Computed values

[a collision-limit estimate on CCSD(T)//PBE0-D3(BJ)] gas-phase reaction [ZnMeCl]2 → 2 ZnMeCl (remark: not checked against measurements): log10 of an upper bound on the high-pressure rate constant in s⁻¹ at 200 °C = 8.4, log10 of an upper bound on the high-pressure rate constant in s⁻¹ at 300 °C = 9.8, log10 of an upper bound on the high-pressure rate constant in s⁻¹ at 400 °C = 10.7
[transition-state theory on optB88-vdW//r2SCAN+rVV10] clean Ru(0001) surface, reaction EtSH → SEt* + H* (by S-H scission; EtSH = ethanethiol), surface cell area 1.01 nm², p = 10 Pa (remark: r2SCAN+rVV10 missed its lab check on sticking probabilities; with estimated vibrations): base-10 logarithm of the per-site net rate in s⁻¹ at 150 °C, assuming no competing reactions = 4.5, base-10 logarithm of the per-site net rate in s⁻¹ at 250 °C, assuming no competing reactions = 4.5, base-10 logarithm of the per-site net rate in s⁻¹ at 350 °C, assuming no competing reactions = 4.4, base-10 logarithm of the per-site net rate in s⁻¹ at 450 °C, assuming no competing reactions = 4.4
[r²SCAN] amorphous In-Ga-Zn-O (In:Ga:Zn = 10:1:1), O atom (bonded to 3 In and 1 Zn; 3.43 Å from the defect) at interstitial H (charge +1; as a hydroxyl; nearest metals In at 2.5 Å, In at 2.7 Å, Ga at 2.7 Å, In at 2.8 Å and In at 2.9 Å) (remark: such values missed their lab check; a learned potential made the glass; includes a lasting rearrangement of the glass): ¹⁷O QCC (C_Q) = 1.40 MHz, η (EFG) = 0.46
[HSE06 on r2SCAN geometries] a-GaZnO (Ga:Zn = 2:1), Zn atom (neighbours O at 1.93, 1.94, 1.96 and 1.99 Å; nearest metal Ga at 3.02 Å; 4.93 Å from the defect) at an O vacancy (charge +1; the missing O was bonded to 2 Ga and 2 Zn; nearest metals Ga at 2.2 Å, Ga at 2.3 Å, Zn at 2.4 Å, Zn at 2.6 Å and Ga at 3.5 Å) (remark: a learned potential made the glass; this form is never the stable one in HSE06): s-orbital spin population in the atom's PAW sphere = 0.002 electrons, p contribution to the atom's net spin in its projector augmented-wave (PAW) sphere = 0.002 electrons, d contribution to the atomic spin moment inside the PAW sphere = 0.001 electrons
[B2GP-PLYP-D3(BJ)//ωB97X-D3(BJ)] gas-phase dissociative ionization e⁻ + ZnEt2(OH2) → ZnEt2 + H2O⁺ + 2 e⁻ (remark: not checked against measurements): thermodynamic threshold energy at 0 K = 12.67 eV
[RPBE on rescaled rev-vdW-DF2 geometries] W_Ti in γ-TiAl(110) (Al termination, site depth 4.2 Å), hkl relative to the axes of the 4-atom unit cell (remark: the same calculation in rev-vdW-DF2 missed its lab check on pure metals): reaction energy ΔE for host + W(s) → W-substituted host + Ti(s) = 0.66 eV
[HSE06-D3//r2SCAN+rVV10] CHF3 on the bare Cu2O(111) surface, adsorbed as the whole molecule, 0.81 per square nanometre (remark: not checked against measurements; the surface is metastable, as it has a lower form): adsorption energy (negative if bound) = -0.32 eV
[PBEsol] SrSnO3 with the perovskite structure, film orientation: (001), biaxial strain: -3%, space group: I4/mcm, axes: pseudocubic with a ≤ b, single domain, fixed strain, 0 K (remark: not checked against measurements; its symmetry isn't settled): out-of-plane dielectric constant between fields of ±1 MV/cm = 17.9, induced out-of-plane polarisation at a field of 1 MV/cm = 1.50 μC cm⁻², out-of-plane Wst at 1 MV/cm = 0.75 J/cm³
[r²SCAN] amorphous In-Ga-Zn-O (In:Ga:Zn = 1:3:2), O atom (bonded to 3 Ga; 3.93 Å from the defect) at interstitial H (charge +1; as a hydroxyl; nearest metals Zn at 2.5 Å, In at 2.5 Å, Ga at 2.5 Å, Zn at 2.6 Å and In at 2.7 Å) (remark: such values missed their lab check; a learned potential made the glass): ¹⁷O QCC (C_Q) = 5.28 MHz, η (EFG) = 0.33
[LAK on r2SCAN geometries] amorphous InGaZnO4 of low density (5.53 g/cm³), In atom (bonded to 6 O; 3.14 Å from the defect) at interstitial H (charge +1; as a hydroxyl; nearest metals Ga at 2.3 Å, Zn at 2.6 Å, Zn at 2.7 Å, Ga at 2.9 Å and In at 3.1 Å) (remark: such values missed their lab check, which had only other elements; a learned potential made the glass): ¹¹⁵In quadrupolar coupling constant C_Q = 242 MHz
[r2SCAN-D4//ωB97X-D3(BJ)] gaseous MoBr(CO), name: bromo(carbonyl)molybdenum (remark: not checked against measurements): VIE = 8.54 eV, adiabatic ionisation energy = 8.08 eV, vertical electron affinity = 1.23 eV, adiabatic electron affinity = 1.57 eV, anion vertical detachment energy = 1.83 eV
[r²SCAN] wurtzite Al0.67Sc0.33N doped with 16.7% B on the cation sites, (0001) epitaxial film, biaxial strain of -2%, alloy modelled by one Al24Sc16B8N48 SQS, spatially uniform P reversal passing through hexagonal BN-like layers: spontaneous polarization Ps (half the switched charge along c) = 113.5 μC cm⁻²
[ωB97M-V//ωB97X-D3(BJ)] gas-phase dissociation SnH3(OiPr)⁺ → SnH3⁺ + OiPr (remark: not checked against measurements): dissociation energy (T = 0 K) = 1.99 eV
[HISS + one-dimensional multiphonon theory with HSE06 coupling] A-type La2O3, point defect Zn_La, total magnetic moment 1 μB for q = -2 and 0 μB for q = -3 (remark: one charge is never the lowest (negative U); other routes probably dominate; such values missed their lab check badly, and real capture can be far faster): direct multiphonon electron capture cross-section at room temperature, charge state -2 = 5.4e-21 cm²
[r2SCAN+rVV10] tetragonal (P42/nmc) HfO2 co-doped with Gd on 12.5% and Ti on 6.25% of the cation sites, with compensating vacancies on 3.12% of the O sites, zero external stress, random alloy modelled by one Hf26Gd4Ti2O62 SQS (remark: the tetragonal cell is distorted, and is tetragonal only on average; nearer to cubic than to tetragonal): average dynamical charge of Gd, Born (transverse) = 4.05 e, average dynamical charge of Hf, Born (transverse) = 5.20 e, average dynamical charge of Ti, Born (transverse) = 4.91 e, average dynamical charge of O, Born (transverse) = -2.60 e
[transition-state theory on optB88-vdW//r2SCAN+rVV10] a-SiO2 with a surface OH coverage of 4.1 per nm², reaction O-H* + Ru(cymene)(chd) → O-Ru(cymene)(chd·H)* (Ru(cymene)(chd) = (1,3-cyclohexadiene)(p-cymene)ruthenium) at a full inhibitor layer of acetic acid (bound by AcOH + OH* → C2H3O2* + H2O; 3.4 per nm²), less one molecule per cell,, surface cell area 1.45 nm², p = 10 Pa (remark: not checked against measurements; an unconfirmed saddle; one patch of a glass that a learned potential made; the product can fall back, so it assumes a further step that takes 1 s; the slab has a lower form; with estimated vibrations): base-10 logarithm of the per-site net rate in s⁻¹ at 150 °C, assuming no competing reactions = -9.7, base-10 logarithm of the per-site net rate in s⁻¹ at 250 °C, assuming no competing reactions = -11.0, base-10 logarithm of the per-site net rate in s⁻¹ at 350 °C, assuming no competing reactions = -11.8